DFT results

[r²SCAN-D4//ωB97X-D3(BJ)] gas-phase ion-pair formation e⁻ + Si(tBu)Cl3 → SiCl3⁻ + tBu⁺ + e⁻ (remark: not checked against measurements): thermochemical threshold energy at 0 K = 7.32 eV
[r²SCAN molecular dynamics] rearranged form of amorphous Si3N4 with NH2 and NH, then modified (added HCl: 5.2 per nm²), recoil ejection of NH4 from the surface, kick along the outward normal to the group NH4 as a whole, which has no covalent bonds to the surface and whose N lies 1.01 Å below the highest atom, 1.16 nm² cell at 0 K, one trajectory after a recoil of 5.975 eV (remark: a learned potential made the glass): force pulling the NH4 back (at 6.73 fs) = 0.69 eV/Å, force pulling the NH4 back (at 13.57 fs) = 0.97 eV/Å, force pulling the NH4 back (at 20.3 fs) = 1.08 eV/Å, force pulling the NH4 back (at 26.74 fs) = 1.07 eV/Å, force pulling the NH4 back (at 34.7 fs) = 1.00 eV/Å, force pulling the NH4 back (at 42.68 fs) = 0.87 eV/Å
[DFT (r2SCAN)] oxygen interstitial close to the SiO2/Si3N4 interface, on the a-Si3N4 side, 2.4 Å from interface 1, bonds to Si: 2 at charge 0, 2 at charge -2 (remark: one site in one model; the same calculation in HSE06 missed its lab check): transition level above valence band of amorphous Si3N4 (0/-2) = 1.21 eV
[ωB97M-V/C-PCM//B3LYP-D4] acid-promoted hydrolysis of the Si–C linkage in SiF3–CH2SiH3 (model compound for SiC or SiCO) with aqueous H3O⁺, 3 additional explicit H₂O, etchant at 1 mol L⁻¹, associative reaction path (remark: this method missed its lab check; the change with temperature is unreliable; probably too high, as the hydronium must stay beside the bond): log10 of the Eyring rate per bond in s⁻¹ (80 °C, 1 mol/L of etchant) = -17.4, log10 of the Eyring rate per bond in s⁻¹ (160 °C, 1 mol/L of etchant) = -13.8
[HSE06 on r²SCAN geometries] non-crystalline InGaZnO4 formed by cooling at 3 kelvin per picosecond, O atom (bonded to 2 In, 1 Ga and 1 Zn; 3.21 Å from the defect) at an O vacancy (charge 0; the missing O was bonded to 2 In, 1 Ga and 1 Zn; nearest metals Zn at 1.5 Å, In at 1.9 Å, Ga at 2.1 Å, In at 3.0 Å and Ga at 3.6 Å) (remark: such values missed their lab check; a learned potential made the glass; includes a lasting rearrangement of the glass): quadrupole coupling C_Q of ¹⁷O = 4.06 MHz
[LAK on r²SCAN geometries] amorphous InGaZnO_x (In/Ga/Zn molar ratio 2/1/1), O atom (bonded to 2 In and 2 Zn; 2.93 Å from the defect) at interstitial H (charge -1; as H on metal; nearest metals In at 1.8 Å, Ga at 2.6 Å, Zn at 2.7 Å, Zn at 2.7 Å and In at 2.7 Å) (remark: such values missed their lab check; a learned potential made the glass; usually not the lowest form at this charge; includes a lasting rearrangement of the glass): quadrupole coupling C_Q of ¹⁷O = 1.21 MHz
[rev-vdW-DF2 on r²SCAN+rVV10 geometries] amorphous hydrogenated silicon with 10 at.% hydrogen content (simulated as H12Si108), reaction Si-Si + H2 → Si-H + H-Si of one molecule with one Si-Si bond, average of 3 typical bonds (remark: barely checked against measurements; a learned potential made the glass; probably about 0.2 eV too low, to judge by coupled cluster on molecules): activation barrier (from the molecule's lowest state beside the bond) = 1.74 eV
[HSE06 (relaxed in HSE06)] one added water molecule (whole or as two hydroxyls) in amorphous In-Ga-Zn oxide (In:Ga:Zn = 1:1:4), at a site beside a void where it rests at charge 0 as two hydroxyls, with O bonded to Zn at 2.06 Å, Zn at 2.14 Å, In at 2.20 Å, and O bonded to Zn at 2.06 Å, In at 2.20 Å, Fermi level at the conduction band minimum, against water vapour (remark: a learned potential made the glass; not checked against measurements, and a related check on crystals missed; without dispersion; one site in one model): formation energy (charge 0) = -1.12 eV
[transition-state theory on r²SCAN+rVV10] bare W(110), MoO2Cl2 adsorbed on a full inhibitor layer of acetic acid (bound by AcOH → C2H3O2* + ½ H2; 7.4 per nm²), less one molecule per cell,, 1.48 nm² cell, gas at 10 Pa (remark: not checked against measurements; the inhibitors move aside, over an unknown barrier; with estimated vibrations): log10 of the equilibrium fractional coverage by the intact molecule, ignoring reactions (400 °C) = -2.9
[B2GP-PLYP-D3(BJ)//ωB97X-D3(BJ)] the gas-phase dissociative ionization e⁻ + HfH2Cl2 → HfH2Cl + Cl⁺ + 2 e⁻ (remark: not checked against measurements): thermochemical threshold energy at 0 K = 18.44 eV
[transition-state theory on r²SCAN+rVV10] a-HfO2 with a surface OH coverage of 6.7 per nm², reaction O-H* + HfCp2Me2 → O-Hf(C5H5)Me2* + CpH (HfCp2Me2 = bis(cyclopentadienyl)dimethylhafnium) at a full inhibitor layer of butanethiol (bound by BuSH + OH* → C4H9S* + H2O; 3.3 per nm²), in-plane cell area 1.19 nm², pressure of the gas 10 Pa (remark: not checked against measurements; a surface atom is drawn up, over an unknown barrier; an unconfirmed saddle; one patch of a glass that a learned potential made; the separated products may be too high; with estimated vibrations): log10 of the net rate per site in s⁻¹, ignoring competing reactions (150 °C) = -29.0, log10 of the net rate per site in s⁻¹, ignoring competing reactions (250 °C) = -24.0, log10 of the net rate per site in s⁻¹, ignoring competing reactions (350 °C) = -20.5
[HSE06-D3(BJ) on r²SCAN+rVV10 geometries] antiparallel PtSe2/HfS2 heterobilayer with AbC BaC stacking (PtSe2 on top), stacking sequence read from the bottom up, capital letters denote anions, lattice-matched by strain (remark: not checked against measurements): electrostatic potential step (vacuum above minus below) = -118.2 mV
[B2GP-PLYP-D3(BJ)//ωB97X-D3(BJ)] gaseous Pt(PF3)4, name: tetrakis(trifluorophosphine)platinum (remark: not checked against measurements): vertical ionization energy = 9.91 eV, adiabatic ionization energy = 8.67 eV, adiabatic electron affinity = 0.63 eV, anion vertical detachment energy = 3.26 eV
[DFT (r2SCAN)] amorphous InGaZnO_x (In/Ga/Zn molar ratio 2/1/2), O atom (bonded to 1 Ga and 3 Zn; 2.99 Å from the defect) at an O vacancy holding one H (charge -1; as H on metal; the missing O was bonded to 1 In, 1 Ga and 2 Zn; nearest metals Ga at 1.5 Å, In at 1.9 Å, Zn at 2.2 Å, In at 3.0 Å and In at 3.6 Å) (remark: such values missed their lab check; a learned potential made the glass; metals trap two of the electrons, and in HSE06 such forms are almost never as stable as charge +1): quadrupole coupling C_Q of ¹⁷O = -3.89 MHz, field-gradient asymmetry η = 0.68
[scalar-relativistic CCSD(T)] single gas-phase pair of neutral Mo and In atoms, collision: head-on, energy: CM frame, electronic state: lowest found (remark: not checked against measurements; less sure, as one determinant describes the pair poorly): distance of closest approach (at 10 eV) = 1.773 Å, distance of closest approach (at 30 eV) = 1.510 Å
[HSE06//r²SCAN+rVV10] (2×1)-reconstructed Si0.5Ge0.5(100) surface with every dimer atom capped by a single H, after adsorbing 0.8 × 10¹⁴ O atoms/cm², removal of one surface atom as SiH(g), 1.23 nm² slab cell (remark: not checked against measurements; a rebuilt layer, which a real surface needn't reach; an upper bound; one random arrangement of the alloy): removal energy (at the easiest site found, with any ligands taken from the surface) = 5.45 eV
[optB88-vdW//r²SCAN+rVV10] clean Ru(0001) surface, reaction [C4H7O]* + Ru(tmm)(CO)3 → [C4H7O]Ru(tmm)(CO)2* + CO (Ru(tmm)(CO)3 = tricarbonyl(trimethylenemethane)ruthenium) at a full inhibitor layer of butanal (bound by butanal → C4H7O* + ½ H2; 3.8 per nm²), less one molecule per cell,, in-plane cell area 1.57 nm² (remark: not checked against measurements): reaction energy (from the separated reactants to the adsorbed products) = -1.11 eV
[r²SCAN ΔSCF] non-crystalline In-Ga oxide of metal composition In:Ga = 2:1, In atom (with a share of the trapped electrons; neighbours O at 2.19, 2.30, 2.31, 2.38 and 2.53 Å; nearest metal In at 3.03 Å; 1.86 Å from the defect) at an O vacancy (charge 0; the missing O was bonded to 4 In; nearest metals In at 1.9 Å, In at 2.1 Å, In at 2.2 Å, In at 2.6 Å and In at 3.6 Å) (remark: not checked against measurements; a learned potential made the glass; it may ionize in a larger cell): core-level In 3d binding-energy shift (relative to its element's mean in the defect-free film) = -0.42 eV
[ωB97M-V//ωB97X-D3(BJ)] the gas-phase dissociative ionization e⁻ + W(CO)4(CNMe) → W(CO)3(CNMe) + CO⁺ + 2 e⁻, CNMe: methyl isocyanide (remark: not checked against measurements): thermochemical threshold energy at 0 K = 16.04 eV
[PBE0-D3(BJ)//ωB97X-D3(BJ)] insertion reaction SiF4 + SiH2 → SiH2FSiF3 in the gas phase: reaction enthalpy at 298 K = -203.5 kJ/mol
[PBE0-D3(BJ)/SMD//B3LYP-D4] breaking of the silicon–silicon bond in SiH2(OH)-Si(GeH3)3 (a molecular model of SiGe) by the HF2⁻ ion in water, 3 additional explicit H₂O, etchant at 1 mol L⁻¹, associative reaction path (remark: this method missed its lab check): Gibbs energy of the reactant complex relative to the separated reactants (25 °C) = 22.2 kJ/mol, Gibbs energy of the first transition state relative to the separated reactants (Si-F forms, 25 °C) = 60.1 kJ/mol, Gibbs energy of the first intermediate relative to the separated reactants (adduct, 25 °C) = 39.5 kJ/mol, Gibbs energy of the second transition state relative to the separated reactants (Si-Si breaks, 25 °C) = 42.5 kJ/mol, Gibbs energy of the second intermediate relative to the separated reactants (with the bond broken and a new group on the center, 25 °C) = 32.8 kJ/mol, Gibbs energy of the third transition state relative to the separated reactants (H transfer, 25 °C) = 38.0 kJ/mol
[DFT (PBEsol)] hydroxylated α-Al2O3(0001), with 15.3 bridging OH per nm², band of the skeletal bend at Al bonded to six O (mixed with the Al-O stretch of OH bonded to two Al and Mo; Al-O stretch of O bonded to two Al and Mo; one mode per cell) at the reacting site after the step O-H* + O-MoF5* → (O)2MoF4* + HF (earlier: MoF6 binds at O-H and loses F as HF), 1.4 nm² cell (remark: not checked against measurements; the product may have lower forms; less sure, as it couples to atoms that were held): infrared intensity (per cell, field normal to the surface) = 8.5 km/mol
[harmonic transition-state theory on rev-vdW-DF2] SiF4* dissociation to SiF3* + F* on Si/Ir(211) with 16.4 Si atoms/nm², slab cell with a surface area of 1.09 nm² (remark: this method missed its lab check on clean surfaces' barriers; the layer is metastable): log10 of the reaction probability per collision from the gas (300 °C) = -7.7
[r²SCAN ΔSCF on r²SCAN+rVV10 geometries] clean (001) face of TiSi2 in the C54 structure, Ge atom (bonded to 4 H, and to 2 Si and 2 Ti of the surface) of intact adsorbed GeH4, adsorbate coverage of 0.64 per nm² (remark: its lab check passed, but had no case like this; the thin slab distorts; the surface is metastable, as it has a lower form; partly dissociated, with a bond stretched by over 18%; a 3p hole stands in for the 3d one; at best metastable, as a reacted form is lower): core-level Ge 3d5/2 binding energy (from the Fermi level, calibrated to one measured line) = 29.89 eV
[DFT (r2SCAN)] magnesium at the coincidence-lattice interface of molybdenum (110) with the (0001) face of β-phase Si3N4, solute substitution for Mo at a distance of 0.8 Å from the interface plane, one solute per 1.05 nm², 15:2 surface-cell coincidence, 19.5° rotation, strain on Si3N4 3.6% and 1.5% (remark: not checked against measurements; an idealized interface, with no sites tried inside the Si3N4): segregation energy from a substitutional site in bulk Mo (negative if bound) = -0.95 eV
[LAK ΔSCF on r²SCAN geometries] metal-insulator-metal stack (amorphous Al2O3, TiN(001) electrodes, O excess of 5.2 atoms/nm²), O atom (bonded to 5 Ti at 2.06 to 2.27 Å; 0.1 Å from the defect's centre; in the electrode's outer plane) at an N vacancy (in the electrode's outer plane) in a stack (remark: atoms' shifts narrowly missed their lab check; one small model of the interface; the stack has a lower, rebuilt form; includes a wider rearrangement of the stack; atoms move off their sites; the oxide's binding energies are probably too high): core-level O 1s binding energy (from the Fermi level, calibrated to one measured line) = 530.64 eV
[DFT (PBEsol)] wurtzite aluminum nitride, Mg_i diffusion, path: the lowest for long-range travel within one plane, charge +2 (remark: not checked against measurements): migration barrier = 1.66 eV
[HSE06+D3(BJ)//r²SCAN+rVV10] Ni_4 on fully CH3-terminated Si(111) (one CH3 on each top Si atom), most stable structure located, not reacted with the substrate (remark: the same calculation in r2SCAN+rVV10 missed its lab check; may include a change of the surface itself; an atom lies within the surface; the flat form isn't level): binding energy per atom against free atoms (positive if bound) = 3.03 eV, energy to split into adsorbed clusters of 2 and 2 atoms = 2.30 eV
[LAK with a full core hole on r²SCAN geometries] amorphous InGaZnO_x (In/Ga/Zn molar ratio 5/1/3), O atom (neighbours Zn at 1.96 Å (which has 4 O), In at 2.18 Å (6 O), In at 2.19 Å (6 O), In at 2.20 Å (6 O)), non-defective cell, melt-quench realization 1, spectrum broadened by 1 eV, photon energies calibrated using the experimental ZnO peak (remark: such values missed their lab check; a learned potential made the glass): onset of the O K-edge absorption (where the cross-section reaches 0.25 Mb) = 531.63 eV, centroid of the O K-edge absorption (over 528 to 548 eV) = 538.52 eV, peak energy of the O K-edge absorption (1st of 3 peaks) = 535.5 eV, peak energy of the O K-edge absorption (2nd of 3 peaks) = 537.2 eV, peak energy of the O K-edge absorption (3rd of 3 peaks) = 541.6 eV
[DFT (PBEsol)] perovskite SrTiO3:Sc,F (1 Sc_Ti + 1 F_O per 8 f.u.), most stable configuration found, fully relaxed, monoclinic Cm, pseudocubic a ≤ b ≤ c (remark: the same calculation in PBEsol on the r2SCAN+rVV10 structure missed its lab check): optical permittivity along a = 5.82, optical permittivity along b = 5.82, optical permittivity along c = 5.44
[transition-state theory on PBEsol with r²SCAN+rVV10's prefactor] isolated Mo adatom at the A step of stepped Cu(111) (square microfacet) (remark: the same calculation in r2SCAN+rVV10 missed its lab check on barriers; the adatom is metastable, as it's lower once it enters or rearranges the surface): rate per path of descending the step by a hop (25 °C) = 0.16 s⁻¹, rate per path of descending the step by a hop (100 °C) = 65 s⁻¹, rate per path of descending the step by a hop (250 °C) = 60000 s⁻¹, rate per path of descending the step by a hop (400 °C) = 2.6e+06 s⁻¹
[DFT (PBEsol)] RP-phase Sr5Ti4O13, (001) film at +1% biaxial strain, space group Cmc21 (remark: not checked against measurements; its symmetry isn't settled): lowest zone-center optical phonon (44-atom cell, no LO-TO splitting) = 20 cm-1, highest zone-center optical phonon (44-atom cell, no LO-TO splitting) = 811 cm-1